Crystal  Symmetry  System  Method  Bulk modulus [GPa]  observed
4H hexagonal Ag  -  relaxed from P63/mmc  DFT (PBE)  91  Ag (Fm-3m): bulk modulus 100 GPa (approximate value)
L12 Co<sub>3</sub>Ta  Pm-3m, no. 221  -  PW91  254  -